Computed values

According to HISS+SOC, the (010) surface of Cs2BaCd2Se4 in C2/m (6.7 Å film) has a conduction band minimum below the vacuum level of 2.6 eV.
According to r²SCAN+SOC, the (100) surface of Ga2AlN2P in Imm2 (8.5 Å film) has a conduction band minimum below the vacuum level of 3.7 eV.